## TaPt4Ni4 in I4/mmm, No. 139
EAM (force field) results
mean atomic volume: 13.3 Å3/atom